Computed values

| Formula | Space group | Theory | Mean on-site force constant Φ_ii of Cu [N/m] | Mean on-site force constant Φ_ii of Mn [N/m] | Mean on-site force constant Φ_ii of P [N/m] | Mean on-site force constant Φ_ii of O [N/m] |
|---|---|---|---|---|---|---|
| CuMn(PO₄)₂ | P2₁/m | r2SCAN+U | 355 | 292 | 891 | 339 |